Calculated properties

gaseous AsMe2(OtBu) by PBE0-D3(BJ) -> As-C distance (centre to ligand) 1.949 Å, As-O distance (centre to ligand) 1.808 Å, intrinsic atomic orbital charge on the central As 0.78 e, Bader charge on the central As 1.19 e